First-principles data

## C4 Nb2 Si1 Ti1 in P3m1
HSE06 results
K_0: 201 GPa

## ordered Ba0.5Sr0.5AgP in P-3m1
r2SCAN results
unit cell dimension a: 4.455 Å
c: 8.623 Å
ρ: 5.632 g/cc
mean nearest-neighbour distance: 2.830 Å
shortest Ba nearest-neighbour distance: 3.416 Å
maximum first-shell bond length around barium: 3.441 Å